Simulation summary

crystal & symmetry & method & remark & result \\
\hline
SbInS$_3$ & R3c & HSE & - & calculated E$_g$ 1.78 eV \\
Zr$_3$PtAl$_3$Ge$_2$ & P$\bar{6}$2m & HSE & doubtful: it includes the strain energy of another functional's geometry & E$_{form}$ -0.85 eV/atom \\